Computed values

Formula; Symmetry; Case; Theory; Remark; Three-axis-averaged transverse orbital Δρ/ρ(0) at Bℓ = 100 T nm (ℓ the mean free path) [%]; Three-axis-averaged transverse orbital Δρ/ρ(0) at Bℓ = 1000 T nm (ℓ the mean free path) [%]; Relative resistivity change from orbital motion in a longitudinal magnetic field, averaged over three axes at Bℓ = 100 T nm [%]; Relative resistivity change from orbital motion in a longitudinal magnetic field, averaged over three axes at Bℓ = 1000 T nm [%]
AuGaHf; P-6m2; r2SCAN-optimized geometry; HSE06 + Boltzmann transport with a constant mean free path; not checked against measurements; 0.90; 47; 0.35; 12
CaSnZn; P63mc; r2SCAN-optimized geometry; r2SCAN + spin-orbit coupling + Boltzmann transport with a constant mean free path; not checked against measurements; 2.0; 110; 0.25; 6.2
La4Sb3; I-43d; r2SCAN-optimized geometry; HSE06 + Boltzmann transport with a constant mean free path; "not checked against measurements; without dispersion, so weakly bound layers or chains may lie too far apart"; 2.3; 57; 1.4; 13
HgSr; Pm-3m; r2SCAN-optimized geometry; PBEsol + Boltzmann transport with a constant mean free path; not checked against measurements; 1.3; 34; 0.53; 11
HgPd5Se; P4/mmm; r2SCAN-optimized geometry; HSE06 + Boltzmann transport with a constant mean free path; not checked against measurements; 2.1; 45; 0.57; 12
Bi3Rh; Pnma; DFT-r2SCAN optimised structure, b0 < a0 < c0; r2SCAN + Boltzmann transport with a constant mean free path; "not checked against measurements; without dispersion, so weakly bound layers or chains may lie too far apart"; 2.2; 58; 0.94; 21
GaLaZn; P63/mmc; r2SCAN-optimized geometry; r2SCAN + Boltzmann transport with a constant mean free path; not checked against measurements; 2.0; 63; 0.68; 12
Pt5HgP; P4/mmm; r2SCAN structure; r2SCAN + Boltzmann transport with a constant mean free path; not checked against measurements; 1.9; 41; 0.59; 13
Al3Ni2Y; P6/mmm; r2SCAN-optimized geometry; r2SCAN + spin-orbit coupling + Boltzmann transport with a constant mean free path; not checked against measurements; 6.0; 100; 2.6; 31
Pt13In9; C2/m; r2SCAN structure, axes b < c < a; LAK + Boltzmann transport with a constant mean free path; not checked against measurements; 4.1; 84; 2.2; 32
PSnSr; P4/nmm; r2SCAN-optimized geometry; r2SCAN + Boltzmann transport with a constant mean free path; "not checked against measurements; without dispersion, so weakly bound layers or chains may lie too far apart"; 0.62; 19; 0.14; 3.7
D022 Ni3Ta; -; r2SCAN-optimized geometry; LAK + Boltzmann transport with a constant mean free path; not checked against measurements; 0.13; 9.5; 0.14; 10
NaTl-type GaLi; -; r2SCAN-optimized geometry; r2SCAN + spin-orbit coupling + Boltzmann transport with a constant mean free path; not checked against measurements; 6.3; 200; 4.0; 78
CaGaPt; Pnma; DFT-r2SCAN optimised structure, b0 < a0 < c0; PBEsol + Boltzmann transport with a constant mean free path; not checked against measurements; 4.0; 76; 2.3; 35
In5LaRh; P4/mmm; r2SCAN-optimized geometry; r2SCAN + Boltzmann transport with a constant mean free path; not checked against measurements; 2.6; 45; 0.88; 12
Nb4Si5V2; Ibam; r²SCAN geometry, c < a < b setting; r2SCAN + spin-orbit coupling + Boltzmann transport with a constant mean free path; not checked against measurements; 4.8; 98; 2.2; 27
LuNiSi2; Cmcm; crystal structure from r2SCAN, cell edges a, c, b in order of increasing length; PBEsol + Boltzmann transport with a constant mean free path; not checked against measurements; 2.1; 48; 0.88; 17
HfNi4P2; P42/mnm; r2SCAN-optimized geometry; r2SCAN + Boltzmann transport with a constant mean free path; not checked against measurements; 1.7; 42; 0.59; 12
PRuTa; Pnma; DFT-r2SCAN optimised structure, b0 < a0 < c0; r2SCAN + spin-orbit coupling + Boltzmann transport with a constant mean free path; not checked against measurements; 1.6; 60; 0.35; 8.9
BaIr2B2; I4/mmm; r2SCAN structure; PBEsol + Boltzmann transport with a constant mean free path; not checked against measurements; 1.4; 50; 0.41; 10
Nb7P4; C2/m; r2SCAN structure, axes b < c < a; PBEsol + Boltzmann transport with a constant mean free path; not checked against measurements; 5.6; 96; 3.4; 46
BIr3Sc; Pm-3m; r2SCAN-optimized geometry; LAK + Boltzmann transport with a constant mean free path; not checked against measurements; 0.36; 21; 0.33; 18
LaSn; Cmcm; r²SCAN geometry, c < a < b setting; LAK + Boltzmann transport with a constant mean free path; not checked against measurements; 0.96; 37; 0.54; 24
NbRhSi; Pnma; DFT-r2SCAN optimised structure, b0 < a0 < c0; LAK + Boltzmann transport with a constant mean free path; not checked against measurements; 2.8; 96; 1.4; 29
HgPd; P213; r2SCAN-optimized geometry; LAK + Boltzmann transport with a constant mean free path; not checked against measurements; 2.5; 61; 2.1; 39
GaHf2Sb3; P-4m2; r2SCAN-optimized geometry; HSE06 + Boltzmann transport with a constant mean free path; not checked against measurements; 0.99; 48; 0.32; 13
Hg3Sr; P63/mmc; r2SCAN-optimized geometry; r2SCAN + Boltzmann transport with a constant mean free path; not checked against measurements; 5.1; 85; 2.8; 38
Lu2ReC2; Pnma; r2SCAN structure, axes b < a < c; r2SCAN + Boltzmann transport with a constant mean free path; not checked against measurements; 1.3; 35; 0.67; 18
NbPV; Pnma; DFT-r2SCAN optimised structure, b0 < a0 < c0; r2SCAN + Boltzmann transport with a constant mean free path; not checked against measurements; 2.7; 60; 1.4; 26
Ca2Pd2In; C2/c; r2SCAN structure, axes b < c < a; r2SCAN + Boltzmann transport with a constant mean free path; not checked against measurements; 3.1; 57; 1.8; 32
B2 AuCd; Pm-3m; r2SCAN structure; r2SCAN + Boltzmann transport with a constant mean free path; "not checked against measurements; the lattice has imaginary phonons at 295 K in one or more functionals"; 0.44; 17; 0.18; 6.5
fluorite-type LaH2; Fm-3m; r2SCAN structure; PBEsol + Boltzmann transport with a constant mean free path; not checked against measurements; 0.12; 9.0; 0.030; 2.1